Simulation summary

When the etch step (*O)SiF3 + H2(g) → *OH + SiHF3(g) (H2 breaking the last Si-O back bond; once the site has reacted with 2 HF) on low-cristobalite SiO2(101) carrying 4.9 single silanol (≡Si–OH) sites per nm² (1.63 nm² cell) is calculated with transition-state theory on r2SCAN+rVV10 (remark: this method missed its lab check on barriers), the log₁₀ of the barrier-crossing rate (s⁻¹ per free site) from the gas phase at 25 °C and 1 Torr is -35.5, the log₁₀ of the barrier-crossing rate (s⁻¹ per free site) from the gas phase at 250 °C and 1 Torr is -19.3 and the log₁₀ of the barrier-crossing rate (s⁻¹ per free site) from the gas phase at 600 °C and 1 Torr is -10.8.
When the etch step (*Ge)2GeCl2 + Cl2(g) → (*Ge)GeCl3 + *GeCl (Cl2 breaking the Ge-Ge back bond; once the site has reacted with 1 Cl2) on Si0.5Ge0.5(100)-(2×1) with its dimer atoms each bearing one Cl (at a site where one Ge atom starts bonded to Cl at 2.14, Cl at 2.25, Ge at 2.43, Ge at 2.53 Å, 1.22 nm² cell) is calculated with transition-state theory on rev-vdW-DF2//r2SCAN+rVV10 (remark: r2SCAN+rVV10 missed its lab check on barriers; a lower path may exist; includes the strain of a crowded layer; one random arrangement of the alloy), the log10 r (r in s⁻¹ per free site) from the gas phase at 1 Torr, 25 °C is -3.3, the log10 r (r in s⁻¹ per free site) from the gas phase at 1 Torr, 250 °C is -0.8, the log10 r (r in s⁻¹ per free site) from the gas phase at 1 Torr, 600 °C is 0.6 and the lg(k/s⁻¹) at 25 °C, reactant already adsorbed is 4.2.
When the etch step (*O)(*Si)(*SiCl)SiCl + Cl2(g) → (*O)(*Si)SiCl2 + *SiCl2 (Cl2 breaking the Si-Si dimer bond; O inserted in one of its back bonds) on (2×1) Si(100) with one chlorine atom chemisorbed on each atom of the surface dimers (1.18 nm² cell) is calculated with transition-state theory on HSE06-D3(BJ)//r2SCAN+rVV10 (remark: r2SCAN+rVV10 missed its lab check on barriers; a lower path may exist), the log₁₀ of the barrier-crossing rate (s⁻¹ per free site) from the gas phase at 25 °C and 1 Torr is -7.7, the log₁₀ of the barrier-crossing rate (s⁻¹ per free site) from the gas phase at 250 °C and 1 Torr is -3.4, the log₁₀ of the barrier-crossing rate (s⁻¹ per free site) from the gas phase at 600 °C and 1 Torr is -0.9, the log10 of the rate constant in s⁻¹ for passage from the adsorbed state through the TS at 25 °C is -1.0 and the log10 of the rate constant in s⁻¹ for passage from the adsorbed state through the TS at 250 °C is 4.5.
When the etch step *NH + HF(g) → F (on 1 Ga) + *NH-H (HF splitting its H-F bond; once the site has reacted with 1 HF) on clean GaN(10-10) surface (0.99 nm² cell) is calculated with transition-state theory on HSE06-D3(BJ)//r2SCAN+rVV10 (remark: not checked against measurements; a higher saddle may lie on the way), the log₁₀ of the barrier-crossing rate (s⁻¹ per free site) from the gas phase at 600 °C and 1 Torr is 3.7, the log10 of the rate constant in s⁻¹ for passage from the adsorbed state through the TS at 25 °C is -2.5, the log10 of the rate constant in s⁻¹ for passage from the adsorbed state through the TS at 250 °C is 4.2 and the log10 of the rate constant in s⁻¹ for passage from the adsorbed state through the TS at 600 °C is 7.8.
When the etch step (*Ge)2(*GeH)GeH + HBr(g) → (*Ge)2GeHBr + *GeH2 (HBr breaking the Ge-Ge dimer bond) on (2×1) Ge(100) with one hydrogen atom chemisorbed on each atom of the surface dimers (1.28 nm² cell) is calculated with transition-state theory on HSE06-D3(BJ)//r2SCAN+rVV10 with a ωB97M-V cluster correction (remark: r2SCAN+rVV10 missed its lab check on barriers; a lower path may exist), the log₁₀ of the barrier-crossing rate (s⁻¹ per free site) from the gas phase at 25 °C and 1 Torr is -17.5, the log₁₀ of the barrier-crossing rate (s⁻¹ per free site) from the gas phase at 250 °C and 1 Torr is -8.6, the log₁₀ of the barrier-crossing rate (s⁻¹ per free site) from the gas phase at 600 °C and 1 Torr is -3.8, the log10 of the rate constant in s⁻¹ for passage from the adsorbed state through the TS at 25 °C is -10.7 and the log10 of the rate constant in s⁻¹ for passage from the adsorbed state through the TS at 250 °C is -0.9.